{"compound": "wurtzite GaN alloyed with Li and Hf at 4.17% and 8.33% of the cation sites, respectively", "system": "cell and ions relaxed to zero stress, single Ga42Hf4Li2N48 SQS cell", "method": "r²SCAN+rVV10", "mean Born effective charge of N, ⊥ c [e]": -2.66, "mean BEC of N along c [e]": -2.81}
{"compound": "wurtzite GaN alloyed with Mg and Ti at 25% and 25% of the cation sites, respectively", "system": "cell and ions relaxed to zero stress, single Ga24Mg12Ti12N48 SQS cell", "method": "r²SCAN+rVV10", "mean Born effective charge of N, ⊥ c [e]": -2.75, "mean BEC of N along c [e]": -2.89}
{"compound": "wurtzite AlN with In on 4.17% of the cation sites and La on 4.17% of the cation sites", "system": "stress-free, one quasi-random Al44In2La2N48 cell", "method": "r²SCAN+rVV10", "mean Born effective charge of N, ⊥ c [e]": -2.62, "mean BEC of N along c [e]": -2.76}
{"compound": "wurtzite AlN alloyed with Be and Hf at 8.33% and 8.33% of the cation sites, respectively", "system": "cell and ions relaxed to zero stress, single Al40Be4Hf4N48 SQS cell", "method": "r²SCAN+rVV10", "mean Born effective charge of N, ⊥ c [e]": -2.58, "mean BEC of N along c [e]": -2.79}
{"compound": "wurtzite AlN alloyed with Sr and Ge at 8.33% and 8.33% of the cation sites, respectively", "system": "cell and ions relaxed to zero stress, single Al40Sr4Ge4N48 SQS cell", "method": "r²SCAN+rVV10", "mean Born effective charge of N, ⊥ c [e]": -2.58, "mean BEC of N along c [e]": -2.72}
{"compound": "wurtzite AlN alloyed with Sr and Zr at 25% and 25% of the cation sites, respectively", "system": "cell and ions relaxed to zero stress, single Al24Sr12Zr12N48 SQS cell", "method": "r²SCAN+rVV10", "mean Born effective charge of N, ⊥ c [e]": -2.89, "mean BEC of N along c [e]": -2.97}
{"compound": "Lu-doped wurtzite Ga0.75Sc0.25N with Lu on 4.17% of cation sites", "system": "cell and ions relaxed to zero stress, single Ga34Sc12Lu2N48 SQS cell", "method": "r²SCAN+rVV10", "mean Born effective charge of N, ⊥ c [e]": -2.79, "mean BEC of N along c [e]": -2.93}
{"compound": "wurtzite AlN with Ca on 8.33% of the cation sites and Hf on 8.33% of the cation sites", "system": "(0001) film at 0% biaxial strain, one quasi-random Al40Ca4Hf4N48 cell", "method": "r²SCAN+rVV10", "mean Born effective charge of N, ⊥ c [e]": -2.62, "mean BEC of N along c [e]": -2.80}
{"compound": "wurtzite GaN alloyed with Sr and Si at 4.17% and 4.17% of the cation sites, respectively", "system": "cell and ions relaxed to zero stress, single Ga44Sr2Si2N48 SQS cell", "method": "r²SCAN+rVV10", "mean Born effective charge of N, ⊥ c [e]": -2.66, "mean BEC of N along c [e]": -2.78}
{"compound": "wurtzite GaN with Zn on 33.3% of the cation sites and Ta on 16.7% of the cation sites", "system": "stress-free, one quasi-random Ga24Zn16Ta8N48 cell", "method": "r²SCAN+rVV10", "mean Born effective charge of N, ⊥ c [e]": -2.68, "mean BEC of N along c [e]": -2.89}
{"compound": "wurtzite GaN alloyed with Sr and Zr at 4.17% and 4.17% of the cation sites, respectively", "system": "cell and ions relaxed to zero stress, single Ga44Sr2Zr2N48 SQS cell", "method": "r²SCAN+rVV10", "mean Born effective charge of N, ⊥ c [e]": -2.69, "mean BEC of N along c [e]": -2.84}
{"compound": "wurtzite Al0.75Sc0.25N with Ga on 16.7% of the cation sites", "system": "(0001) film at +3% biaxial strain, one quasi-random Al28Sc12Ga8N48 cell", "method": "r²SCAN+rVV10", "mean Born effective charge of N, ⊥ c [e]": -2.72, "mean BEC of N along c [e]": -2.95}
{"compound": "La-doped wurtzite Al0.67Sc0.33N with La on 8.33% of cation sites", "system": "cell and ions relaxed to zero stress, single Al28Sc16La4N48 SQS cell", "method": "r²SCAN+rVV10", "mean Born effective charge of N, ⊥ c [e]": -2.90, "mean BEC of N along c [e]": -3.02}
{"compound": "wurtzite AlN with Mg on 16.7% of the cation sites and Si on 16.7% of the cation sites", "system": "(0001) film at 0% biaxial strain, one quasi-random Al32Mg8Si8N48 cell", "method": "r²SCAN+rVV10", "mean Born effective charge of N, ⊥ c [e]": -2.52, "mean BEC of N along c [e]": -2.66}
{"compound": "wurtzite GaN alloyed with Ca and Hf at 8.33% and 8.33% of the cation sites, respectively", "system": "(0001) thin film under 0% biaxial strain, one quasirandom Ga40Ca4Hf4N48 supercell", "method": "r²SCAN+rVV10", "mean Born effective charge of N, ⊥ c [e]": -2.70, "mean BEC of N along c [e]": -2.87}
{"compound": "wurtzite AlN with Ca on 8.33% of the cation sites and Zr on 8.33% of the cation sites", "system": "stress-free, one quasi-random Al40Ca4Zr4N48 cell", "method": "r²SCAN+rVV10", "mean Born effective charge of N, ⊥ c [e]": -2.65, "mean BEC of N along c [e]": -2.81}
{"compound": "wurtzite AlN with Mg on 25% of the cation sites and Ta on 12.5% of the cation sites", "system": "(0001) film at +3% biaxial strain, one quasi-random Al30Mg12Ta6N48 cell", "method": "r²SCAN+rVV10", "mean Born effective charge of N, ⊥ c [e]": -2.58, "mean BEC of N along c [e]": -2.87}
{"compound": "wurtzite Al0.75Sc0.25N with Lu on 8.33% of the cation sites", "system": "stress-free, one quasi-random Al32Sc12Lu4N48 cell", "method": "r²SCAN+rVV10", "mean Born effective charge of N, ⊥ c [e]": -2.74, "mean BEC of N along c [e]": -2.91}
{"compound": "Y-doped wurtzite Al0.67Sc0.33N with Y on 2.08% of cation sites", "system": "cell and ions relaxed to zero stress, single Al31Sc16YN48 SQS cell", "method": "r²SCAN+rVV10", "mean Born effective charge of N, ⊥ c [e]": -2.77, "mean BEC of N along c [e]": -2.94}
{"compound": "wurtzite Al0.75Sc0.25N with Ga on 8.33% of the cation sites", "system": "(0001) film at -2% biaxial strain, one quasi-random Al32Sc12Ga4N48 cell", "method": "r²SCAN+rVV10", "mean Born effective charge of N, ⊥ c [e]": -2.71, "mean BEC of N along c [e]": -2.83}
{"compound": "wurtzite GaN alloyed with Li and Hf at 2.08% and 4.17% of the cation sites, respectively", "system": "cell and ions relaxed to zero stress, single Ga45Hf2LiN48 SQS cell", "method": "r²SCAN+rVV10", "mean Born effective charge of N, ⊥ c [e]": -2.65, "mean BEC of N along c [e]": -2.79}
{"compound": "wurtzite AlN with Ca on 16.7% of the cation sites and Zr on 16.7% of the cation sites", "system": "(0001) film at +2% biaxial strain, one quasi-random Al32Ca8Zr8N48 cell", "method": "r²SCAN+rVV10", "mean Born effective charge of N, ⊥ c [e]": -2.75, "mean BEC of N along c [e]": -2.91}
{"compound": "wurtzite Al0.75Sc0.25N with Hf on 6.25% of the cation sites and compensating vacancies on 2.08% of the cation sites", "system": "(0001) film at +1% biaxial strain, one quasi-random Al32Sc12Hf3N48 cell", "method": "r²SCAN+rVV10", "mean Born effective charge of N, ⊥ c [e]": -2.74, "mean BEC of N along c [e]": -3.00}
{"compound": "wurtzite GaN alloyed with Zn and Ge at 16.7% and 16.7% of the cation sites, respectively", "system": "cell and ions relaxed to zero stress, single Ga32Zn8Ge8N48 SQS cell", "method": "r²SCAN+rVV10", "mean Born effective charge of N, ⊥ c [e]": -2.62, "mean BEC of N along c [e]": -2.74}
{"compound": "Y-doped wurtzite Al0.83Sc0.17N with Y on 16.7% of cation sites", "system": "cell and ions relaxed to zero stress, single Al32Sc8Y8N48 SQS cell", "method": "r²SCAN+rVV10", "mean Born effective charge of N, ⊥ c [e]": -2.79, "mean BEC of N along c [e]": -2.92}
{"compound": "La-doped wurtzite Al0.67Sc0.33N with La on 8.33% of cation sites", "system": "(0001) thin film under -1% biaxial strain, one quasirandom Al28Sc16La4N48 supercell", "method": "r²SCAN+rVV10", "mean Born effective charge of N, ⊥ c [e]": -2.90, "mean BEC of N along c [e]": -3.01}
{"compound": "wurtzite Al0.67Sc0.33N with 2.08% Mg on the cation sublattice and 2.08% O on the anion sublattice", "system": "cell and ions relaxed to zero stress, single Al31Sc16MgN47O SQS cell", "method": "r²SCAN+rVV10", "mean Born effective charge of N, ⊥ c [e]": -2.75, "mean BEC of N along c [e]": -2.92, "mean Born effective charge of O, ⊥ c [e]": -2.28, "mean BEC of O along c [e]": -2.48}
{"compound": "wurtzite AlN alloyed with Mg and Ti at 16.7% and 16.7% of the cation sites, respectively", "system": "cell and ions relaxed to zero stress, single Al32Mg8Ti8N48 SQS cell", "method": "r²SCAN+rVV10", "mean Born effective charge of N, ⊥ c [e]": -2.64, "mean BEC of N along c [e]": -2.82}
{"compound": "La-doped wurtzite Al0.75Sc0.25N with La on 4.17% of cation sites", "system": "cell and ions relaxed to zero stress, single Al34Sc12La2N48 SQS cell", "method": "r²SCAN+rVV10", "mean Born effective charge of N, ⊥ c [e]": -2.78, "mean BEC of N along c [e]": -2.91}
{"compound": "wurtzite GaN alloyed with Zn and Ti at 16.7% and 16.7% of the cation sites, respectively", "system": "(0001) thin film under +2% biaxial strain, one quasirandom Ga32Zn8Ti8N48 supercell", "method": "r²SCAN+rVV10", "mean Born effective charge of N, ⊥ c [e]": -2.77, "mean BEC of N along c [e]": -2.95}
{"compound": "wurtzite GaN alloyed with Mg and Hf at 16.7% and 16.7% of the cation sites, respectively", "system": "cell and ions relaxed to zero stress, single Ga32Mg8Hf8N48 SQS cell", "method": "r²SCAN+rVV10", "mean Born effective charge of N, ⊥ c [e]": -2.69, "mean BEC of N along c [e]": -2.87}
{"compound": "In-doped wurtzite Al0.67Sc0.33N with In on 4.17% of cation sites", "system": "cell and ions relaxed to zero stress, single Al30Sc16In2N48 SQS cell", "method": "r²SCAN+rVV10", "mean Born effective charge of N, ⊥ c [e]": -2.76, "mean BEC of N along c [e]": -2.93}